Task: estimate the LAK on r²SCAN geometries result for an In atom (bonded to 6 O at 2.07 to 2.39 Å) in amorphous multicomponent oxide with In, Ga and Zn cations in a mole ratio of 10:1:1 (defect-free, melt-quenched sample 7) (remark: such values missed their lab check, which had only other elements; a learned potential made the glass).
Answer: ¹¹⁵In NQCC (C_Q) 257 MHz

Task: estimate the r2SCAN result for an O atom (bonded to 3 Ga; 3.34 Å from the defect) at interstitial H (charge +1; as a hydroxyl; nearest metals Ga at 2.3 Å, Ga at 2.4 Å, Ga at 2.7 Å, Ga at 2.7 Å and Ga at 3.0 Å) in Ga<sub>2</sub>O<sub>3</sub> with an amorphous structure (remark: not checked against measurements; a learned potential made the glass; without the cell's charged background, about 0.2 eV higher per unit of positive charge; with the core hole its sign may differ).
Answer: O 1s binding energy shift in the initial-state approximation, relative to the O mean in the pristine film -0.17 eV and initial-state ΔBE(O 1s) vs. the same atom without the defect 0.10 eV

Q: What does RPBE give for a Si dangling bond (backed by two Si and one Ge, a centre of the Pb family) near the interface of SiO<sub>2</sub> on Si<sub>0.75</sub>Ge<sub>0.25</sub>(001) pseudomorphic to Si (0.9 Å into the Si0.75Ge0.25 from interface 1, total charge 0, reaction: Si-H + H2S → Si-SH + H2) (remark: one path at one site in one model; the reactants have a lower arrangement; not checked against measurements)?
A: The E<sub>a</sub> (forward) is 1.05 eV.

Task: estimate the RPBE on rescaled rev-vdW-DF2 geometries result for stepped Mo(321) with one Mo atom at a depth of 2.3 Å replaced by Sc (remark: the same calculation in rev-vdW-DF2 missed its lab check on pure metals).
Answer: Sc_Mo defect formation energy with chemical potentials from solid Sc and solid Mo 0.00 eV and ΔE<sub>seg</sub> (this site minus the equivalent site at 4.0 Å depth) 0.02 eV

Q: What does binary-encounter-Bethe (BEB) theory on G0W0 levels//ωB97X-D3(BJ) give for gaseous MnCl2 (name: manganese dichloride) (remark: not checked against measurements)?
A: The 100 eV total electron ionisation (EI) cross-section is 9.94 Å², the 200 eV total electron ionisation (EI) cross-section is 8.01 Å², the 500 eV total electron ionisation (EI) cross-section is 4.83 Å² and the 1000 eV total electron ionisation (EI) cross-section is 2.97 Å².

Q: What does PBE0-D3(BJ)//ωB97X-D3(BJ) give for the metathesis reaction MoO<sub>2</sub>(C<sub>2</sub>H<sub>5</sub>)Cl + Zn(C<sub>2</sub>H<sub>5</sub>)<sub>2</sub> → MoO<sub>2</sub>(C<sub>2</sub>H<sub>5</sub>)<sub>2</sub> + Zn(C<sub>2</sub>H<sub>5</sub>)Cl in the gas phase (remark: not checked against measurements)?
A: The ΔH<sub>rxn</sub> at 298 K is -28.1 kJ mol⁻¹.

Task: estimate the BEEF-vdW on rev-vdW-DF2 geometries result for an ordered monolayer of the alcohol C18H38O (R-OH → RO* + H*, R = octadecyl, H* on a surface anion) on bare rutile TiO2(110) (5.23 molecules per nm², 2 per cell) (remark: this kind of calculation missed its lab check; sensitive to the slab's thickness; such changes were mostly too negative; not every molecule is bonded to the surface; protons moved, so the layer isn't quite the equation's product).
Answer: work function shift ΔΦ on coating (vacuum-level step, excluding band bending) -1.57 eV

Task: estimate the PBEsol on r²SCAN geometries result for vacancy-mediated Mn diffusion in cubic ruthenium monosilicide (RuSi) (Pm-3m) (substituting for Si, as a complex with a vacant Si site) (remark: not checked against measurements; may not be converged with the cell's size).
Answer: E<sub>b</sub>(solute–vacancy), with E<sub>b</sub> > 0 for attraction -0.09 eV

Task: estimate the rev-vdW-DF2 result for the dissociation of SiH<sub>2</sub>Cl<sub>2</sub>* into SiH<sub>2</sub>Cl* and Cl* on the Si-terminated (112) surface of tetragonal WSi<sub>2</sub> precovered with 8.0 Cl atoms/nm² (supercell area of 1.24 nm²) (remark: this method missed its lab check on clean surfaces' barriers; the surface itself rearranges; the layer rearranges into a lower form than its reference; the layer has a lower arrangement that the search missed; the barrier may be too high, as the path starts above the reactants' lowest state; counts from the reactant's rearranged layer; the top may be too high, as its layer is in a higher form than the reactant's; may include a further rebuilding of the surface).
Answer: energy barrier for the surface reaction from the adsorbed initial state 2.24 eV

Q: What does r2SCAN give for a defect pair of Li replacing Zn and N replacing O in monoclinic indium gallium zinc oxide (InGaZnO<sub>4</sub>) (P2/m) (cation-ordered model, O sublattice site surrounded by 2 Ga + 2 Zn at 2.03 Å on average, spin moment 0 μB at charge 0 and 1 μB at charge -1, higher-energy local minimum at charge 0) (remark: one charge is never the lowest (negative U); a lower electronic state was found; one charge would lose its carrier to a band)?
A: The mass-weighted atomic displacement between the relaxed 0 and -1 charge states is 1.41 amu^½ Å and the max. atomic displacement, 0/-1 is 0.08 Å.

Q: What does PBEsol give for perovskite CaTiO3 with 1 Mg for Ti and 1 W for Ti in 8 formula units (lowest arrangement found, stress-free, space group P1, pseudocubic axes a ≤ b ≤ c, single domain at 0 K and fixed strain) (remark: the same calculation in r2SCAN+rVV10 missed its lab check; a very soft mode makes the permittivity uncertain along one axis; functionals disagree over twofold along one direction; the cell is polar, so this may be a frozen ferroelectric's response; r2SCAN+rVV10 overestimates undoped CaTiO3's permittivity)?
A: The min. principal dielectric constant (static) is 109, the intermediate principal value of the static permittivity tensor is 156 and the static relative permittivity ε<sub>r</sub> (maximum principal value) is 384.

Q: What does RPBE give for Ni diffusion along the Σ9 (221)[1-10] symmetric tilt grain boundary in fcc Al (remark: the same calculation in r2SCAN missed its lab check)?
A: The relative stability of substitutional Ni (energy above the lowest-energy Ni state there) is 0.34 eV, the relative stability of the Ni_Al–V_Al pair (energy above the most stable Ni state there) is 0.50 eV and the Ni interstitial(cy) energy relative to the Ni ground-state configuration there is 0.00 eV.